With PBEsol, we obtain for the (010) surface of HfZr3O8 [Immm] (3.5 Å film) (remark: doubtful: it includes the strain energy of another functional's geometry) an E_surf of 2.0 J m-2. With PBE, we obtain for the (100) facet of beta-manganese dioxide (8.9 Å thin film) (remark: not the ground state) an E_surf of 0.8 J m-2. Calculations on the (110) facet of chalcopyrite copper gallium sulfide [I4̄2d, tetragonal] (9.5 Å thin film) with PBE yield an E_surf of 0.4 J m-2. With PET-OMAD-S (machine-learned potential), we obtain for the (112̄0) facet of ordered SnS₀.₅Se₀.₅ [R3̄m, rhombohedral] (8.3 Å thin film) an E_surf of 0.3 J m-2.